Calculated properties

Mg₂Al₂Se₅ (P3̄m1), at 3 GPa by r2SCAN+D3(BJ) -> volume per atom 21.6 Å^3/atom
Mg₂PN₃ (Cmce) by DFT (PBEsol) -> median of the energy distribution of optical transitions 8.297 eV
Mo2WVSe5Te3 (Pm), at 6 GPa by r2SCAN+D3(BJ) (remark: doubtful: the average over energy may be far from the value at the Fermi level itself, and can even change the other way) -> average DOS within approximately ±0.4 eV of the Fermi level 0.317 states/eV per atom
Sb2InSn (Cmmm) by DFT (r2SCAN) -> ΔEf -0.02 eV atom⁻¹
RbIBr (Cm) by hybrid DFT (HSE06) (remark: doubtful) -> hole conductivity effective mass (directional harmonic mean) 0.300 m_0
Hg₆S₃SeTe₂ (Cm) by PET-MAD-S 1.6 (machine-learned potential) -> volume per atom 29.7 Å^3/atom
LaScAl₂O₆ (Imm2), +1.6% biaxial strain in the (001) plane by MACE-MPA-0 (machine-learned potential) -> E_strain 5.831 meV atom⁻¹, average in-plane stress (tensile positive) 5.391 GPa
thiourea (P2₁2₁2), at 0.5 GPa by r2SCAN+D3(BJ) -> computed direct band gap 3.928 eV